Simulation summary

| formula | space group | case | functional | remark | highest zone-center phonon frequency [cm⁻¹] |
|---|---|---|---|---|---|
| SnTaNbO6 | Cm | +1% biaxial strain parallel to (001), zero out-of-plane strain | DFT (r2SCAN) | without LO-TO splitting | 852 |
| MgZnPbSnS4 | P2/m | under uniaxial strain of +1.2% in the [010] direction | DFT (PBEsol) | without LO-TO splitting | 259 |
| β-Zn2P2O7 | C2/m | - | DFT (PBEsol) | doubtful: two programs disagree under PBEsol; without LO-TO splitting | 1091 |
| GaBiO4 | Cmmm | under +6.75% shear between [100] and [001] | MACE-MPA-0 (machine-learned potential) | without LO-TO splitting | 607 |
| In2AlBi3 | Cm | - | DFT (PBEsol) | without LO-TO splitting | 184 |
| LiSr2AgAs2 | P-6m2 | - | BEEF-vdW | without LO-TO splitting | 292 |
| YAgS2 | P212121 | - | hybrid DFT (HSE06) | without LO-TO splitting | 335 |
| Cd3Mg3S2Se4 | P3m1 | - | DFT (r2SCAN) | without LO-TO splitting | 370 |